Calculated properties

Formula & Space group & Functional & Result \\
\hline
Al3RuLa10 & P63/mmc & DFT (r2SCAN) & average atomic basin volume of lanthanum from Bader analysis 31.1 Å³; average atomic basin volume of ruthenium from Bader analysis 29.4 Å³; average atomic basin volume of aluminum from Bader analysis 33.6 Å³ \\
MgVO5P & P-1 & r²SCAN+U & distance between the nearest phosphorus and oxygen atoms 1.53 angstrom; distance between the nearest vanadium and oxygen atoms 1.88 angstrom; distance between the nearest magnesium and oxygen atoms 1.92 angstrom \\
AlAu3Nb12 & Pmmm & DFT (r2SCAN) & DOS at EF with SOC 1.37 per eV per atom \\
Rh5ZrSc4 & P4/mmm & DFT (r2SCAN) & hyperbolic window width 0.00 eV; average interband dielectric loss factor ε″ over the 800–2500 nm band 34 \\
CuPd2S4 & Fd-3m & DFT (r2SCAN) & Cu 3d partial density of states at the Fermi level per eV per Cu atom 0.20; Pd 4d partial density of states at the Fermi level per eV per Pd atom 0.72; S 3p partial density of states at the Fermi level per eV per S atom 0.51 \\
Al6ZnPd5 & P2/m & DFT (r2SCAN) & stiffness coefficient c11 256 GPa; stiffness coefficient c12 146 GPa; stiffness coefficient c13 71.9 GPa; stiffness coefficient c22 184 GPa; stiffness coefficient c23 145 GPa; stiffness coefficient c33 251 GPa \\
ZnMnSc2C & P4/mmm & DFT (r2SCAN) & electric field gradient (EFG) Vzz at carbon nuclei -0.46 ×10²¹ V/m²; electric field gradient asymmetry η at the carbon nucleus 0.00 \\
PaYNa2Se4 & P2/m & r²SCAN+rVV10 & maximum sphere-projected spin moment 1.33 μ_B \\